Compound & Symmetry & Case & Method & Remark & Result \\
\hline
cubic Sc-Al compound ScAl & Pm$\bar{3}$m & freestanding 0.51-nm-thick (100)-oriented thin film, 3 atomic layers, both faces Al-terminated, 300 K, current along [011] & PBEsol on rescaled r²SCAN geometries & not checked against measurements & ballistic conductance per width G/W at -0.2 eV relative to the Fermi level 6.89 G₀/nm; ballistic conductance per width G/W at -0.1 eV relative to the Fermi level 6.16 G₀/nm; ballistic conductance per width G/W at +0.1 eV relative to the Fermi level 4.28 G₀/nm; ballistic conductance per width G/W at +0.2 eV relative to the Fermi level 3.80 G₀/nm \\
OsSi & Pm-3m & free-standing 0.62 nm thick (110) film, 3 atomic layers, 300 K, current along [001] & RPBE on rescaled r²SCAN geometries & not checked against measurements & ballistic electrical conductance per unit transverse length 7.95 G₀/nm; area-specific ballistic conductance G$_{bal}$/A 0.978 ×10¹⁵ S/m²; specific ballistic conductance (G/A) divided by its bulk value 2.15; CRTA conductivity divided by the bulk value at identical τ 1.00 \\